Calculated properties

AgCoScF6 (No. 163); r²SCAN+U; effective mass of electrons 0.85 m_0
Ba2SrMoO6 (P21/c); r2SCAN; E_form -2.87 eV atom⁻¹
CdInF3 (No. 12); r²SCAN+rVV10; average Bader volume of Cd 14.2 Å3; average Bader volume of In 25.9 Å3; average Bader volume of F 13.9 Å3
Pd2GeO6 (No. 12); HSE06; calculated energy band gap 2.84 eV
Y2Ta2C3 (C2/m); r2SCAN; mean Bader effective charge Q_B of Y 1.73 e; mean Bader effective charge Q_B of Ta 1.35 e; mean Bader effective charge Q_B of C -2.05 e
C14H24Cu2O18 (No. 2); r²SCAN+rVV10; number of 3d electrons per copper atom in filled states 9.2; DOS-weighted average of E − E_VBM over occupied Cu 3d states -1.86 eV; number of 1s electrons per hydrogen atom in filled states 0.4; DOS-weighted average of E − E_VBM over occupied H 1s states -7.15 eV; number of 2p electrons per carbon atom in filled states 2.5; DOS-weighted average of E − E_VBM over occupied C 2p states -5.21 eV
Sr6SeS5 (No. 12); r²SCAN+rVV10; electron density-of-states effective mass 1.0 m_0; N_C (300 K) 2.6e+19 cm^-3; energy of the next conduction band above the lowest one 0.63 eV; valence-band hole effective mass 0.93 m_0; density of states effective mass of holes 1.8 m_0; N_v at 300 K 6.3e+19 cm^-3
CoZr3Se6 (No. 148); r2SCAN; E_form -1.37 eV atom⁻¹
HgFe(SCN)4 (No. 82); r2SCAN; first-order pressure coefficient of the electronic gap -65.7 meV/GPa; calculated ∂E_g/∂(ln V) 0.40 eV; calculated direct-gap volume deformation potential a_V -0.08 eV; volume dependence of the magnetic moment, ∂ln m/∂ln V 0.02; modulus of hydrostatic compression 6.1 GPa
Hg3Tl (No. 221); r2SCAN; Re ε_r at 633 nm wavelength 1.3; dielectric loss factor ε″ at 633 nm wavelength 9.4
VRuIrZn (No. 216); r2SCAN; V/N 13.4 Å³ per atom
TaNi4B2 (No. 65); r2SCAN; width of the hyperbolic region 0.00 eV; average interband ε₂ between 800 and 2500 nm 48